DFT results

Ga2RhMg3 in #71 (+2% uniaxial strain parallel to [100]) was studied in r2SCAN meta-GGA, where its density of states N(E) averaged over approximately E_F ± 0.2 eV equals 0.425 states/eV per atom. Within TM, WNb2 in #139 is found to have a density of states N(E) averaged over approximately E_F ± 0.2 eV of 0.985 states/eV per atom and a ⟨v_F⟩ of 5.264 10⁵ m/s. Within r2SCAN meta-GGA, TaMoW2 in P2/m is found to have a density of states N(E) averaged over approximately E_F ± 0.2 eV of 0.355 states/eV per atom, a ⟨v_F⟩ of 7.687 10⁵ m/s, a direction-averaged Drude plasma frequency of 6.589 eV and a mean ρ_0 × λ over crystal directions of 10.31 10⁻¹⁶ Ω m². Within HSE06 hybrid DFT, Li3BiSe4 in Cmmm is found to have a density of states N(E) averaged over approximately E_F ± 0.2 eV of 0.161 states/eV per atom. Within PBEsol+SOC, Ti3Zn2Ga in P4/mmm is found to have a density of states N(E) averaged over approximately E_F ± 0.2 eV of 0.984 states/eV per atom. SnHg4Se4Te in I-4m2 was studied in DFT-LDA, where its density of states N(E) averaged over approximately E_F ± 0.2 eV equals 0.204 states/eV per atom. L12 Zn3Nb was studied in N12, where its density of states N(E) averaged over approximately E_F ± 0.2 eV equals 0.364 states/eV per atom and its ⟨v_F⟩ equals 5.269 10⁵ m/s. Ga2MgPdLa in #22 was studied in BEEF-vdW, where its density of states N(E) averaged over approximately E_F ± 0.2 eV equals 0.865 states/eV per atom. Within OFR2, Mo5Ta in #65 is found to have a density of states N(E) averaged over approximately E_F ± 0.2 eV of 0.498 states/eV per atom. MgTiCu4In2 in P4/mmm was studied in HSE06 hybrid DFT, where its density of states N(E) averaged over approximately E_F ± 0.2 eV equals 0.322 states/eV per atom. V4SnN2Se in P-6m2 was studied in GGA-PBEsol, where its density of states N(E) averaged over approximately E_F ± 0.2 eV equals 0.927 states/eV per atom, its spin polarisation near the Fermi level equals 10.03 %, its modulus of rigidity (Hill average) equals 49.15 GPa, its polycrystalline Young's modulus (Hill) equals 133.7 GPa, its single-crystal elastic constant C11 equals 198.3 GPa and its single-crystal elastic constant C12 equals 143.9 GPa. AlNi3Ti2 in #123 (fixed Ti2Ru3Al cell) was studied in HISS, where its density of states N(E) averaged over approximately E_F ± 0.2 eV equals 0.504 states/eV per atom. Within SOGGA, ordered Hf0.5Ti0.5Ni3 in #65 is found to have a density of states N(E) averaged over approximately E_F ± 0.2 eV of 0.778 states/eV per atom. AlPt3Zr2 in #166 was studied in HSE12s+SOC, where its density of states N(E) averaged over approximately E_F ± 0.2 eV equals 0.673 states/eV per atom. Hf2YB6 in #191 was studied in WC, where its density of states N(E) averaged over approximately E_F ± 0.2 eV equals 0.164 states/eV per atom. GaV in #63 (biaxial ε_∥ = -0.75%, (001) plane) was studied in HSE06 hybrid DFT, where its density of states N(E) averaged over approximately E_F ± 0.2 eV equals 0.216 states/eV per atom and its ⟨v_F⟩ equals 4.288 10⁵ m/s. Within BLYP, Ni2CoSc3 in #123 is found to have a density of states N(E) averaged over approximately E_F ± 0.2 eV of 0.635 states/eV per atom, a spin polarisation near the Fermi level of 3.95 % and a largest local magnetic moment (spin contribution) of 0.584 Bohr magnetons. Within GGA-PBEsol, Sc2TeS in R-3m is found to have a density of states N(E) averaged over approximately E_F ± 0.2 eV of 0.461 states/eV per atom, a ⟨v_F⟩ of 2.866 10⁵ m/s, a modulus of rigidity (Hill average) of 47.66 GPa, a polycrystalline Young's modulus (Hill) of 121.0 GPa, a single-crystal elastic constant C11 of 144.1 GPa and a single-crystal elastic constant C12 of 53.44 GPa. Within AM05, Ni2GaSi in P63/mmc is found to have a density of states N(E) averaged over approximately E_F ± 0.2 eV of 0.322 states/eV per atom. Within DFT-LDA, CuScSi in #189 is found to have a density of states N(E) averaged over approximately E_F ± 0.2 eV of 0.194 states/eV per atom. BaSrPdAg in Amm2 (-1% biaxial strain in the (001) plane) was studied in r2SCAN+SOC, where its density of states N(E) averaged over approximately E_F ± 0.2 eV equals 0.484 states/eV per atom, its ⟨v_F⟩ equals 5.236 10⁵ m/s, its ΔE vs. the undeformed cell equals 1.051 meV per atom and its mean in-plane stress (negative in compression) equals -0.536 GPa. Within vdW-DF2, MoSi2 in #63 is found to have a density of states N(E) averaged over approximately E_F ± 0.2 eV of 0.424 states/eV per atom. Hf2GaBi3 in P-4m2 (-3% biaxial strain in the (001) plane) was studied in r2SCAN meta-GGA, where its density of states N(E) averaged over approximately E_F ± 0.2 eV equals 0.369 states/eV per atom, its ΔE vs. the undeformed cell equals 26.01 meV per atom and its mean in-plane stress (negative in compression) equals -6.064 GPa. Within r2SCAN-L, Pd3Ir in #221 is found to have a density of states N(E) averaged over approximately E_F ± 0.2 eV of 1.544 states/eV per atom and a ⟨v_F⟩ of 3.318 10⁵ m/s.